| formula | space group | system | theory | remark | result | experimental value |
|---|---|---|---|---|---|---|
| SrTa2Ir2 | I4/mmm | (001) surface | r2SCAN meta-GGA | - | work function Φ 2.48 eV | - |
| La3Au3Bi4 | I-43d | - | MPB, on r2SCAN+rVV10 with the gap of HSE06 | the shortest wavelength that was tried | minimum wavelength for anomalous GVD in a waveguide 1786 nm | - |
| Al2CS | Pna2_1 | - | r2SCAN meta-GGA | - | r2SCAN electronic dielectric constant 6.01 | - |
| Ba2Al2O5 | Pbca | temperature: 300 | Boltzmann equation in PBEsol | - | directionally averaged lattice thermal conductivity κl at room temperature from the phonon BTE with PBEsol force constants 1.37 W/m-K; phonon thermal conductivity κph in the direction where it is lowest, from the Boltzmann equation with the PBEsol functional at room temperature 0.81 W/m-K; κL,max/κL,min at room temperature from the PBEsol phonon BTE 2.26; average phonon linewidth-to-frequency ratio at room temperature from the Boltzmann transport equation with PBEsol 2.82 %; fraction of lattice thermal conductivity due to wave-like tunneling at room temperature from the Boltzmann transport equation with PBEsol 37.33 % | - |
| MgSc2S3 | P-3m1 | - | r2SCAN meta-GGA | - | line resistivity at 8 nm linewidth and 300 K (square cross-section, r2SCAN with any spin-orbit coupling correction) 65.1 μΩ cm; τ_Drude (300 K, r2SCAN, SOC-corrected where applicable) 6.7 fs; phonon-limited resistivity at 77 K from the Ziman formula (r2SCAN, including any spin-orbit correction) 10.19 μΩ cm; plasma energy ħω_p calculated with r2SCAN, including any SOC shift 3.22 eV; temperature coefficient of the phonon-limited resistivity at room temperature (r2SCAN, with any spin-orbit correction) 0.368 % per K; resistivity anisotropy ρ_max/ρ_min (r2SCAN, with any spin-orbit correction) 11.95 | - |
| (331)-oriented Li2HgBi surface | F-43m | - | r2SCAN+rVV10 | perhaps lowered by a distortion | surface energy 0.05 J m-2 | - |
| δ-chromium metal | - | - | r2SCAN, with independent particles | - | imaginary refractive index k of the film at 193 nm 2.50; refractive index n of the film at 193 nm 0.84 | - |
| Zr3Rh | I-42m | no spin | r2SCAN meta-GGA | - | E_f -0.44 eV/atom | - |
| Hf3ZnN | Cmcm | - | r2SCAN meta-GGA | - | ρ 12.53 g/cm³; signed distance to the hull of all other phases (positive above) -48 meV per atom; E_coh 6.05 eV/atom; density of states at the Fermi level 0.61 per eV per atom | - |
| Th2GeSi | Pmc2_1 | - | r2SCAN meta-GGA | - | ρ 9.32 g/cm³; signed distance to the hull of all other phases (positive above) 64 meV per atom; E_coh 5.85 eV/atom; density of states at the Fermi level 0.46 per eV per atom | - |
| chalcopyrite zinc silicon arsenide | I-42d | - | HSE06 hybrid DFT | - | calculated minimum vertical gap between the valence and conduction bands 1.77 eV | smallest direct gap 2.13 eV (chalcopyrite, 298 K) |
| MgZn3S4 | P-43m | - | r2SCAN meta-GGA | - | r2SCAN-BTE κl ∥ a at room temperature 18.99 W/m-K; r2SCAN lattice thermal conductivity κL in the b direction at room temperature from the phonon Boltzmann equation 18.99 W/m-K; lattice thermal conductivity along the c axis at room temperature (BTE, r2SCAN) 18.99 W/m-K; phonon mean free path at 50% cumulative lattice thermal conductivity at room temperature (BTE, r2SCAN) 280.3 nm; directionally averaged lattice thermal conductivity κl at room temperature for a monoisotopic composition (Peierls–Boltzmann equation, r2SCAN) 19.70 W/m-K; four-phonon scattering fraction for heat-carrying modes at room temperature from the Boltzmann transport equation with r2SCAN 11.6 % | - |
| Ta2Ru6B | Fm-3m | - | r2SCAN meta-GGA | - | bulk modulus B0 301 GPa | - |
| Pd2InGa | P6_3/mmc | - | r2SCAN meta-GGA | - | V/N 17.1 Å³/atom | - |
| (11-20)-oriented bismuth arsenide surface | R3m | - | r2SCAN+D4 | - | surface energy 0.70 J m-2 | - |
| AgZnGaSe3 | Cm | temperature: 300 | Boltzmann equation in the hybrid HSE06 | - | direction-averaged lattice thermal conductivity κ_lat at room temperature from the HSE06 phonon BTE 2.89 W/m-K; HSE06-BTE phonon thermal conductivity at room temperature, minimised over all directions 2.60 W/m-K; highest-to-lowest directional ratio of lattice thermal conductivity κl at room temperature obtained by solving the BTE with HSE06 1.28; avg. phonon linewidth/frequency (300 K, BTE, HSE06) 2.73 %; off-diagonal share of the lattice thermal conductivity at room temperature in an HSE06 BTE calculation 3.20 % | - |